First-principles data

Calculations on HfZrZn2Ga2 in P-3m1 with DFT (r2SCAN) yield a plasma frequency of 4.16 eV, a rms Fermi velocity of 5.72 ×10⁵ m/s, a resistivity times mean free path of 17.4 ×10⁻¹⁶ Ω m², a lowest plasma frequency of 3.17 eV, a highest plasma frequency of 5.64 eV and a resistivity times mean free path along best axis of 10.6 ×10⁻¹⁶ Ω m².

With DFT (r2SCAN), we obtain for HfZn8 in I4/mmm, no. 139 an interband ε2 (0.5 eV) of 70, an interband ε2 (0.75 eV) of 38, an interband ε2 (1 eV) of 40, an interband ε2 (1.25 eV) of 50, an interband ε2 (1.5 eV) of 42 and an interband ε2 (2 eV) of 31.

Calculations on CaPd5Sb3 in Cmcm, no. 63 with DFT (r2SCAN) yield a computed band gap with spin-orbit coupling of 0.00 eV.

With DFT (r2SCAN), we obtain for Mg2Au4ZnIn in R-3m, no. 166 an interband ε2 (3 eV) of 4.3 and an interband ε2 (5 eV) of 3.6.

With DFT (r2SCAN), we obtain for Pd3Ga in I4/mcm, no. 140 a reflectance (450 nm) of 57 %, a reflectance (550 nm) of 62 %, a reflectance (633 nm) of 60 % and a reflectance (650 nm) of 59 %.

Calculations on Ba3LaYS6 in R-3c, no. 167 with r2SCAN+rVV10 yield a gap slope with pressure of -30.6 meV/GPa, a computed gap slope with log volume of 1.53 eV, a computed least direct gap slope with log volume of 1.25 eV and a hydrostatic bulk modulus of 50.1 GPa.

Calculations on CuInGa3 in P21/m, no. 11 with DFT (r2SCAN) yield a volume of 17.8 Å³/atom.

Calculations on BaCaIn2Sn2 in P-3m1, no. 164 with DFT (r2SCAN) yield a mean Bader basin volume (Ba) of 30.8 Å³, a mean Bader basin volume (Ca) of 16.3 Å³, a mean Bader basin volume (In) of 33.4 Å³ and a mean Bader basin volume (Sn) of 40.3 Å³.

Calculations on Mg2ScWO6 in P1 with r2SCAN+U yield an energy above hull of 57 meV/atom and a density of 5.67 g/cm³.

With hybrid DFT (HSE06), we obtain for In5S4 in Pa-3, no. 205 a computed band gap of 0.61 eV.

Calculations on Sr2HfTiO6 in Fm-3m, no. 225 with DFT (r2SCAN) yield a nearest neighbours (Ti–O) of 1.95 Å, a nearest neighbours (Hf–O) of 2.06 Å and a nearest neighbours (Sr–O) of 2.84 Å.

With DFT (r2SCAN), we obtain for Sc2NiPd in P4/mmm, no. 123 a unscreened plasma energy of free electrons of 6.26 eV, a lowest plasmon of 12.01 eV, a plasmonic quality −ε1/ε2 at 633 nm of 0.32, a sunlight absorbed by an opaque piece of 39 %, a daylight through a 10 nm film of 49 % and a width of hyperbolic range of 0.00 eV.

Calculations on C2H3F2NO in P21/c, no. 14 with r2SCAN+rVV10 yield an electrons per atom (filled shells, C 2p) of 1.9, a band centre from the valence band top (filled shells, C 2p) of -6.05 eV, an electrons per atom (filled shells, H 1s) of 0.5, a band centre from the valence band top (filled shells, H 1s) of -6.34 eV, an electrons per atom (filled shells, O 2p) of 4.7 and a band centre from the valence band top (filled shells, O 2p) of -2.43 eV.

With DFT (r2SCAN), we obtain for Ta4Nb5 in I4/mmm, no. 139 an energy of formation of 0.00 eV/atom.

With r2SCAN shifted to the HSE06 gap, we obtain for AgTeO2(NO3) in Pbcn, no. 60 an onset of direct absorption at 1 per μm of 3.96 eV, a computed onset above band gap of 0.34 eV, an onset of direct absorption at 10 per μm of 4.24 eV, a direct absorption at 589 nm of 0.00 per μm and an efficiency of an ideal solar cell 0.5 μm thick by direct absorption of 0.1 %.

With r2SCAN+rVV10, we obtain for RhTe2S6 in C2/m a width of hyperbolic range of 0.10 eV and a mean interband ε2 from 800 to 2500 nm of 6.7.